2×1-reconstructed clean Si(001), reaction C2H2(g) → C2H2* (addition to dangling bonds; one C atom bonds to each site) at the two atoms of one dimer (bare Si and bare Si), periodic surface cell, 2.36 nm² by RPBE//r2SCAN+rVV10 (remark: not checked against measurements; one of the step's bonds has already formed) → adsorption energy prior to reaction, negative for binding -0.16 eV
α-cristobalite SiO2(101) terminated by 4.9 non-geminal single silanol groups per nm², reaction O-Mo(NtBu)2(NMe2)* + NH3 → O-Mo(NtBu)2(NH2)* + HNMe2 (co-reactant's ligand exchange; following O-H* + Mo(NtBu)2(NMe2)2 → O-Mo(NtBu)2(NMe2)* + HNMe2; the grafted Mo is bonded to one O of the surface), periodic surface cell, 1.63 nm² by RPBE//r2SCAN+rVV10 (remark: not checked against measurements) → adsorption energy prior to reaction, negative for binding -0.31 eV, reaction energy from separated reactants to separated products 0.14 eV, overall reaction energy at the best site found, separated reactants to separated products 0.02 eV, ΔE_rxn from the separated reactants to the adsorbed products, prior to desorption 0.69 eV, desorption energy of the gaseous product -0.55 eV